Simulation summary

When Ti-site Si at the Σ5 (310)[001] symmetric tilt grain boundary of cubic rock-salt TiN (one solute atom per 0.57 nm²) is calculated with PBEsol (remark: not checked against measurements), the segregation energy from a substitutional site in bulk TiN (negative if bound) (most stable site) is -0.26 eV.